First-principles data

When germanium incorporated on the indium sublattice (site 4 of 8) in In$_{4}$TeSe$_{2}$S (No. 6) (substitution level 1/16) is calculated with DFT (LDA), the computed gap between filled and empty levels is 0.000 eV. We ran r²SCAN+D3(BJ)-ATM on In$_{4}$Al$_{7}$GeAs$_{10}$Sb$_{2}$ (No. 6) (two dopants in close proximity) and found that its computed gap between filled and empty levels is 0.000 eV. We ran PBE0 on nitrogen incorporated on the oxygen sublattice (5-fold site) in Ba$_{2}$CuWO$_{6}$ (No. 139) (substitution level 1/24) and found that its computed gap between filled and empty levels is 0.000 eV, its net spin moment of the cell is 5 μB and its largest spin moment on one atom is 0.837 μB. We ran hybrid DFT (HSE06) on iridium incorporated on the ruthenium sublattice in FeSi-type RuSi (No. 198) (substitution level 1/16) and found that its computed gap between filled and empty levels is 0.000 eV, its net spin moment of the cell is 1 μB and its largest spin moment on one atom is 0.215 μB. We ran r²SCAN+D3(BJ) on antimony incorporated on the tin sublattice (next to 2 S and 4 Se) in HfSnSSe$_{3}$ (No. 10) (substitution level 1/4) and found that its computed gap between filled and empty levels is 0.000 eV. We ran RS-DDH on antimony incorporated on the selenium sublattice in Cd$_{2}$Zn$_{2}$S$_{3}$Se (No. 3) (substitution level 1/4) and found that its computed gap between filled and empty levels is 0.871 eV, its net spin moment of the cell is 1 μB and its largest spin moment on one atom is 0.259 μB. When palladium incorporated on the aluminum sublattice (13-fold site) in Fe$_{3}$Al$_{2}$Si$_{3}$ (No. 2) (substitution level 1/8) is calculated with DFT (r2SCAN), the computed gap between filled and empty levels is 0.000 eV. When germanium incorporated on the tin sublattice in Ba$_{2}$ZnSn (No. 11) (substitution level 1/8) is calculated with vdW-DF-cx, the computed gap between filled and empty levels is 0.000 eV. We ran LDA+U on Sb substituting for Te (site 5 of 6) in MgCd4ZnTe6 (P3m1) (16.7% Sb) and found that its computed gap between filled and empty levels is 0.000 eV. We ran N12 on nitrogen incorporated on the oxygen sublattice in Ba$_{2}$FeNbO$_{6}$ (No. 225) (substitution level 1/24) (remark: not the ground state; doubtful: the moment doesn't fit the electron count, so bands are partly filled on this k-mesh) and found that its computed gap between filled and empty levels is 0.000 eV. We ran DFT (LDA) on arsenic incorporated on the silicon sublattice (next to 3 Ge and 1 Si) in Sn$_{3}$Ge$_{2}$Si$_{2}$ (No. 1) (substitution level 1/8) and found that its computed gap between filled and empty levels is 0.000 eV. We ran CAM-B3LYP on C substituting for S in cinnabar (HgS) (P3221) (1 in 12) and found that its computed gap between filled and empty levels is 4.107 eV. When antimony incorporated on the tellurium sublattice in Cd$_{3}$HgSe$_{2}$Te$_{2}$ (No. 35) (substitution level 1/8) is calculated with DFT (PBEsol), the computed gap between filled and empty levels is 0.000 eV. When a neutral Cu vacancy in LaCu4In (F-43m) (24-atom cell) is calculated with mBEEF, the computed gap between filled and empty levels is 0.000 eV. We ran DFT (LDA) on a neutral tellurium monovacancy (site 2 of 4) in trigonal Ge$_{4}$Sb$_{2}$Te$_{7}$ (periodic cell with 52 atoms) and found that its computed gap between filled and empty levels is 0.037 eV. We ran r²SCAN+D3(BJ)-ATM on Hg3Zn3S2Se4 (P3m1) and found that its computed gap between filled and empty levels is 0.157 eV. When a neutral Zn-on-In antisite in YInZnS3 (Cmcm) (36-atom cell) is calculated with DFT (r2SCAN), the computed gap between filled and empty levels is 0.742 eV. We ran hybrid DFT (HSE06) on lead incorporated on the vanadium sublattice in CaV$_{2}$O$_{6}$ (No. 12) (substitution level 1/6) and found that its computed gap between filled and empty levels is 2.758 eV, its net spin moment of the cell is 1 μB and its largest spin moment on one atom is 0.902 μB. When a neutral selenium monovacancy (site 1 of 2) in RbCrSe$_{2}$ (No. 160) (periodic cell with 28 atoms) is calculated with hybrid DFT (HSE06), the computed gap between filled and empty levels is 0.000 eV, the net spin moment of the cell is 23 μB and the largest spin moment on one atom is 3.578 μB. When mercury incorporated on the gallium sublattice (site 2 of 2) in In$_{3}$Ga$_{2}$As$_{4}$Sb (No. 160) (substitution level 1/8) is calculated with DFT (r2SCAN) (remark: doubtful: the moment doesn't fit the electron count, so bands are partly filled on this k-mesh), the computed gap between filled and empty levels is 0.000 eV. When Pb substituting for Sb (8-fold site) in YbMnSb2 (P4/nmm) (1 in 16) is calculated with DFT (LDA), the computed gap between filled and empty levels is 0.000 eV. We ran DD-r²SCANH on a neutral palladium monovacancy in LiLuPdGe (No. 216) (periodic cell with 32 atoms) and found that its computed gap between filled and empty levels is 0.196 eV. When a neutral bismuth self-interstitial in YBiO$_{2}$I$_{2}$ (No. 99) (periodic cell with 24 atoms) is calculated with HSE06+D3(BJ), the computed gap between filled and empty levels is 0.000 eV. When Tl substituting for Sn (next to 6 Se) in Sn2Ge3SSe4 (Cm) (1 in 6) is calculated with BEEF-vdW, the computed gap between filled and empty levels is 0.000 eV. We ran DD-r²SCANH on bismuth incorporated on the gallium sublattice in zinc-blende GaN (No. 216) (substitution level 1/27) and found that its computed gap between filled and empty levels is 1.508 eV. We ran r²SCAN+D3(BJ) on palladium incorporated on the molybdenum sublattice in 2H-MoS$_{2}$ (substitution level 1/18) and found that its computed gap between filled and empty levels is 0.034 eV. We ran DFT (LDA) on a neutral Ge vacancy (site 4 of 9) in Sn3Ge9Si2 (P1) (28-atom cell) and found that its computed gap between filled and empty levels is 0.000 eV. We ran DFT (PBEsol) on bismuth incorporated on the tin sublattice (next to 3 Ge and 1 Si) in Sn$_{2}$Ge$_{7}$Si$_{3}$ (No. 8) (substitution level 1/6) and found that its computed gap between filled and empty levels is 0.000 eV. When Sb substituting for Zn (site 1 of 2) in CdZn3S4 (P-4m2) (1 in 12) is calculated with DD-RSH-CAM, the computed gap between filled and empty levels is 1.229 eV, the net spin moment of the cell is 1 μB and the largest spin moment on one atom is 0.300 μB. When tin incorporated on the lead sublattice (next to 2 Se and 4 Te) in Pb$_{4}$Cd$_{3}$SeTe$_{6}$ (No. 12) (25% Sn-doped) is calculated with DFT (r2SCAN), the computed gap between filled and empty levels is 0.000 eV. When Bi_{Zn} in CsZn4P3 (P4/mmm) (1 of 16 replaced) is calculated with DFT (LDA), the computed gap between filled and empty levels is 0.000 eV. When beta-MoSi$_{2}$ (No. 180) is calculated with mBJ, the computed gap between filled and empty levels is 0.103 eV.